complex of one oxygen vacancy and 2 hydrogen atoms near the a-Al2O3/a-SiO2 interface, 2.1 Å into the a-Al2O3 from interface 1 | TASK (remark: one site in one model; shallow levels aren't counted; the passivant doesn't stay bonded at the defect) | stable charge with the Fermi level at the VBM of amorphous Al2O3: 4 e | stable charge with the Fermi level at the CBM of amorphous Al2O3: 0.00 e
amorphous Ga-Zn-O with Ga:Zn = 1:1, O atom (bonded to 1 Ga and 2 Zn; 3.21 Å from the defect) at interstitial H (charge -1; as H on metal; nearest metals Zn at 1.7 Å, Zn at 1.9 Å, Ga at 2.4 Å, Ga at 3.2 Å and Zn at 3.3 Å) | HSE06 on r²SCAN geometries (remark: such values missed their lab check; a learned potential made the glass; usually not the lowest form at this charge) | quadrupole coupling C_Q of ¹⁷O: 5.22 MHz
bare W(110), HfCl4 adsorbed on a full inhibitor layer of hexafluoroacetylacetone (enol) (bound by Hhfac → C5HO2F6* + ½ H2; 2.0 per nm²), less one molecule per cell,, 1.48 nm² cell | transition-state theory on r²SCAN+rVV10 (remark: not checked against measurements; with estimated vibrations) | Arrhenius activation energy of molecular desorption (250 °C): 2.43 eV | log10 of the prefactor of molecular desorption in s⁻¹ (250 °C): 18.3 | log10 of the rate constant of molecular desorption in s⁻¹ (150 °C): -10.6 | log10 of the rate constant of molecular desorption in s⁻¹ (250 °C): -5.1 | log10 of the rate constant of molecular desorption in s⁻¹ (350 °C): -1.3
gaseous SiF2(NHMe), name: difluoro(methylamido)silicon | B2GP-PLYP-D3(BJ)//ωB97X-D3(BJ) (remark: not checked against measurements) | vertical ionization energy: 8.51 eV | adiabatic ionization energy: 7.24 eV | vertical electron affinity: 0.78 eV | adiabatic electron affinity: 1.61 eV | anion vertical detachment energy: 2.47 eV
HfO2 (Pca2₁) doped with Ce at 6.25% of the cation sublattice, (001) film, +1% biaxial strain, Hf30Ce2O64 SQS cell, single domain, axis 1 = long axis, axis 3 ∥ P (fluorite reference) | DFT (LDA) (remark: not checked against measurements) | elastic constant C44: 91 GPa | elastic constant C55: 89 GPa | elastic constant C66: 126 GPa
otherwise H-covered Si0.75Ge0.25(001)-2×1, strained to the lattice of Si (−1.0%), reaction Cl* + H* → HCl(g) (recombinative desorption) at the two atoms of one dimer (Si-Cl and Si-H), 2.36 nm² cell | transition-state theory on HSE06-D3(BJ)//r²SCAN+rVV10 (remark: r2SCAN+rVV10 missed its lab check on barriers; one random arrangement of the alloy; the products lie above the transition state; the saddle may be that of another motion) | log10 of the rate constant of crossing the barrier in s⁻¹ (400 °C): -5.5 | log10 of the rate constant of crossing the barrier in s⁻¹ (600 °C): -0.8 | log10 of the rate constant of crossing the barrier in s⁻¹ (800 °C): 2.1 | log10 of the rate constant of crossing the barrier in s⁻¹ (1000 °C): 4.1
amorphous phase of In-Ga-Zn-O with 5:1:3 cation stoichiometry, In atom (bonded to 6 O at 2.09 to 2.40 Å), no defects, quench #4 | DFT (r2SCAN) (remark: such values missed their lab check, which had only other elements; a learned potential made the glass) | quadrupole coupling C_Q of ¹¹⁵In: -292 MHz | field-gradient asymmetry η: 0.68
gaseous CoOI2, name: diiodooxocobalt | CCSD(T)//ωB97X-D3(BJ) (remark: not checked against measurements; not a one-electron transition, so may not be a spectrum's first strong band; probably a little low, as the bonds to iodine come out too short) | anion vertical detachment energy: 4.69 eV
alpha-quartz SiO2 (P3221), interstitial C, net spin 1 μB at charge +1 and 0 μB at charge 0 | DFT (r2SCAN) (remark: one charge is never the lowest (negative U); the same atoms are lower as another defect; this method missed its lab check) | transition level above valence band (+1/0): 1.80 eV | transition level below conduction band (+1/0): 4.81 eV
a single Cu adatom on two layers of pseudomorphic Ta on Mo(110) | transition-state theory on r²SCAN+rVV10 (remark: not checked against measurements; the added element's arrangement is assumed) | rate per path of hopping in the easiest direction (25 °C): 1.2e+07 s⁻¹ | rate per path of hopping in the easiest direction (100 °C): 1.2e+08 s⁻¹ | rate per path of hopping in the easiest direction (250 °C): 1.7e+09 s⁻¹ | rate per path of hopping in the easiest direction (400 °C): 7.5e+09 s⁻¹
h-BN (No. 194), N vacancy adjacent to interstitial H, at the measured lattice, charge +1, spin 1/2, about Cs symmetry, nucleus: B with 3 N at 1.43 to 1.47 Å, 2.43 Å from the atom with the most spin, mean of 2 alike | PBEsol on HSE06 geometries (remark: this charge is never the stable one) | isotropic ¹¹B hyperfine coupling a: 10.9 MHz | axial ¹¹B hyperfine coupling b (A∥ = a + 2b): 1.52 MHz | quadrupole coupling eQVzz/h of ¹¹B: 3.36 MHz | net spin on the atom (in its Voronoi cell): 0.011 electrons
gas-phase dissociation GaMeI2 → GaMeI + I | PBE0-D3(BJ)//ωB97X-D3(BJ) (remark: not checked against measurements) | bond dissociation energy at 0 K: 3.08 eV
amorphous In-Zn-O with In:Zn = 1:1, Zn atom (bonded to 4 O; 3.55 Å from the defect) at interstitial H (charge +1; as a hydroxyl; nearest metals Zn at 2.4 Å, In at 2.5 Å, Zn at 2.6 Å, In at 2.6 Å and In at 2.7 Å) | DFT (r2SCAN) (remark: not checked against measurements; a learned potential made the glass; without the cell's charged background, about 0.2 eV higher per unit of positive charge; with the core hole its sign may differ) | initial-state Zn 1s binding-energy shift (relative to its element's mean in the defect-free film): -0.03 eV | initial-state Zn 1s binding-energy shift (relative to the same atom without the defect): -0.09 eV
amorphous phase of In-Ga-Zn-O with 2:1:2 cation stoichiometry, In atom (bonded to 6 O; 3.84 Å from the defect) at an O vacancy holding one H (charge +1; as H on metal; the missing O was bonded to 3 In and 1 Ga; nearest metals Ga at 1.9 Å, In at 2.2 Å, In at 2.4 Å, In at 2.5 Å and Ga at 3.4 Å) | LAK on r²SCAN geometries (remark: such values missed their lab check, which had only other elements; a learned potential made the glass) | quadrupole coupling C_Q of ¹¹⁵In: 196 MHz
CH3C(CH)NH adsorbed on Si-terminated CoSi2(111) | rev-vdW-DF2 | shortest bond from adsorbate C to surface Si: 1.94 Å | shortest bond from adsorbate C to surface Co: 2.04 Å | shortest bond from adsorbate N to surface Si: 1.83 Å | C-H bond length within the adsorbate: 1.10 Å | longest C-C bond length within the adsorbate: 1.50 Å | C-N bond length within the adsorbate: 1.33 Å
the gas-phase dissociative ionization e⁻ + BMeCl2 → BMeCl⁺ + Cl + 2 e⁻ | ωB97M-V//ωB97X-D3(BJ) (remark: not checked against measurements) | thermochemical threshold energy at 0 K: 11.82 eV
gas-phase TS connecting the reactants HfI4 and Si(OH)(OSiH3)3 with the products Hf(OH)I3 and SiI(OSiH3)3, singlet path; second reactant: a molecular model of a lone silanol; surface modeled: silica | ωB97X-D3(BJ) (remark: another of the model's groups binds in the highest saddle, which may lie too low) | Hf-I distance (breaking bond): 2.95 Å | Hf-I Mayer bond order (breaking bond): 0.60 | Si-O distance (breaking bond): 1.76 Å | Si-O Mayer bond order (breaking bond): 0.89 | Hf-O distance (forming bond): 2.20 Å | Hf-O Mayer bond order (forming bond): 0.50
RuO2* → RuO* + O* on Ru(0001) precovered with 5.9 I/nm², surface cell area 1.02 nm² | RPBE//rev-vdW-DF2 (remark: the barrier may be too high, as the path starts above the reactants' lowest state) | activation barrier from the adsorbed reactant: 0.46 eV | reverse activation barrier from the separately adsorbed products: 1.00 eV | energy of the transition state less that on the clean surface, both relative to the gas: 1.40 eV
O interstitial in amorphous In-Ga-Zn-O (In:Ga:Zn = 1:1:4), site that forms a peroxide in charge state 0, with one O bonded to Zn at 2.00 Å and In at 2.23 Å and the other to Zn at 1.97 and 1.98 Å | HSE06 (relaxed in HSE06) (remark: a learned potential made the glass; not checked against measurements, and a related check on crystals missed; one site in one model; includes a lasting rearrangement of the glass) | transition level above valence band (0/-2): 1.41 eV
intermediate formed when ZrF4 undergoes gas-phase ligand exchange with AlH3 to yield ZrHF3 and AlH2F, spin multiplicity 1, containing both the breaking and the forming bonds | PBE0-D3(BJ)//ωB97X-D3(BJ) (remark: not checked against measurements) | enthalpy at 298 K relative to the separated reactants: -108.7 kJ/mol
β-Si3N4(0001) surface terminated with 6.0 OH nm⁻² and 6.0 NH nm⁻², reaction O-H* + MoO2Cl2 → O-MoO2Cl* + HCl at a full inhibitor layer of bis(dimethylamino)dimethylsilane (bound by SiMe2(NMe2)2 + H* → SiC4H12N* + C2H7N; 2.0 per nm²), 1.50 nm² supercell | HSE06-D3(BJ)//r²SCAN+rVV10 (remark: not checked against measurements; the slab has a lower form) | reaction energy (from the separated reactants to the adsorbed products): 0.22 eV | reaction energy (from the separated reactants to the separated products): 0.51 eV
Hf0.5Zr0.5O2 (T phase, P42/nmc symmetry), in-plane cell vectors of the polar phase's (101) plane scaled by +2% biaxial strain, own orientation of lowest energy, one special quasi-random Hf16Zr16O64 cell | DFT (r2SCAN) (remark: not checked against measurements; the tetragonal cell is distorted, and is tetragonal only on average) | shortest edge of the pseudocubic cell: 5.069 Å | middle edge of the pseudocubic cell: 5.152 Å | longest edge of the pseudocubic cell: 5.220 Å
low-density a-InGaZnO4 model with ρ = 5.53 g·cm⁻³, Ga atom (bonded to 4 O; 3.44 Å from the defect) at interstitial H (charge +1; as a hydroxyl; nearest metals Zn at 2.3 Å, Ga at 2.4 Å, Zn at 2.8 Å, Zn at 2.9 Å and Zn at 3.1 Å) | LAK on r²SCAN geometries (remark: such values missed their lab check; a learned potential made the glass) | quadrupole coupling C_Q of ⁷¹Ga: 21.4 MHz
(001)-oriented CuCl2 surface, reaction Cu* + 2 Cl* + 2 H2(g) → Cu vacancy + CuH2(g) + 2 HCl(g) at a top Cu atom (originally bonded to 4 Cl), 1.67 nm² surface cell | HSE06-D3(BJ)//r²SCAN+rVV10 (remark: r2SCAN+rVV10 missed its lab check on which materials etch; a lower magnetic state may exist; its electronic state is in doubt) | overall reaction energy per atom removed: 6.01 eV
Ruddlesden-Popper Sr3Ti2O7, (001) film clamped to the lattice of SrVO3, space group Ccce, the ideal Ruddlesden-Popper cell's axes a ≤ b | PBEsol on r²SCAN+rVV10 geometries (remark: this method missed its lab check) | optical permittivity along a: 5.60 | optical permittivity along b: 5.60 | optical permittivity along c: 5.21
PH(CF3)⁻ formation by gas-phase elimination of atomic H from PH2(CF3)⁻ | ωB97M-V//ωB97X-D3(BJ) (remark: not checked against measurements; the ion is at best metastable) | dissociation energy at 0 K: 0.79 eV
abstraction reaction TaCl5 + CH3 → TaCl4 + CH3Cl in the gas phase | r²SCAN-D4//ωB97X-D3(BJ) (remark: the same calculation in ωB97M-V missed its lab check on activation energies; the saddle lies below the separated products; strong spin-orbit coupling is left out) | activation enthalpy at 298 K (from separated reactants, doublet path): 25.3 kJ/mol
HCl-covered AlN(10-10) (4.3 HCl/nm², initially bare), 0.93 nm² surface cell | r²SCAN+rVV10 (remark: from a provisional projection) | mean ICOHP of the intact back bonds to Al before the modification (surface N bonded to 1 H of the added atoms): -6.81 eV | mean ICOHP of the intact back bonds to Al after the modification (surface N bonded to 1 H of the added atoms): -5.52 eV
diamond cubic Si (Fd-3m), B on Si's site next to interstitial Cr, charge +1, spin 2, about Cs symmetry, nucleus: Si with 4 Si at 2.35 to 2.36 Å, 4.81 Å from the atom with the most spin, mean of 3 alike | r²SCAN on HSE06 geometries (remark: the isotropic part lacks core polarization) | isotropic ²⁹Si hyperfine coupling a: -6.28 MHz | axial ²⁹Si hyperfine coupling b (A∥ = a + 2b): -0.62 MHz
Cl interstitial in amorphous In-Ga-Zn-O (In:Ga:Zn = 1:3:6), at a site where it rests at charge -1 as a chloride ion, with Cl bonded to In at 2.46 Å, Zn at 2.50 Å, Zn at 2.53 Å, Zn at 2.73 Å, Fermi level at the conduction band minimum, against ½Cl2 | hybrid DFT (HSE06) (remark: a learned potential made the glass; not checked against measurements; one site in one model) | formation energy (charge -1): -1.38 eV
solid Rh(C11H18P)(CO) (C11H18P has SMILES CCP(CC)CCc1cc[cH-]c1), molecular crystal, space group Pna21, 4 formula units per primitive cell | r²SCAN+rVV10//rev-vdW-DF2 (remark: the same calculation in rev-vdW-DF2 missed its lab check on differences between like compounds) | static sublimation energy (no vibrations): 120.4 kJ/mol | sublimation enthalpy at 298 K (estimated as the static energy minus 2RT): 115.4 kJ/mol
gas-phase reaction MoCl5 + C6H5OH → Mo(OC6H5)Cl4 + HCl, second reactant: a molecular model of a phenolic hydroxyl; surface modeled: an oxidised carbon mask, or a resist | transition-state theory with Eckart tunneling on ωB97M-V//ωB97X-D3(BJ) (remark: not checked against measurements) | log10 of the reaction probability per collision (100 °C, high-pressure limit): -7.9 | log10 of the reaction probability per collision (200 °C, high-pressure limit): -7.7 | log10 of the reaction probability per collision (300 °C, high-pressure limit): -7.4 | log10 of the reaction probability per collision (400 °C, high-pressure limit): -7.3